Q: What does hybrid DFT (HSE06) give for orthorhombic AlVO4 (No. 63)?
A: The lattice constant a is 5.487 Å, the length of lattice vector b is 8.089 Å, the lattice parameter c is 5.838 Å, the density is 3.638 g/cc, the mean nearest-neighbour distance is 1.728 Å and the minimum atomic pair distance r_min is 1.637 Å.